With r2SCAN, we obtain for O4ScTa (#36) (uniaxial strain ∥ [010]: +3%) a longest Sc bond length in the first coordination shell of 2.501 Å and a mean transverse strain ε_trans of -0.892 %.
With r2SCAN, we obtain for YSc4N5 (Immm) (+0.8% biaxial strain in the (001) plane) a longest Sc bond length in the first coordination shell of 2.337 Å and a perpendicular strain ε⊥ along the (001) normal of -0.358 %.
With LDA, we obtain for GaN2Sc (#8) (-2.25% (001) biaxial strain) a longest Sc bond length in the first coordination shell of 2.131 Å and a perpendicular strain ε⊥ along the (001) normal of 1.611 %.
With PBE, we obtain for AlGaInO6Sc (#8) (-1.5% (001) biaxial strain) a longest Sc bond length in the first coordination shell of 2.230 Å and a perpendicular strain ε⊥ along the (001) normal of 0.974 %.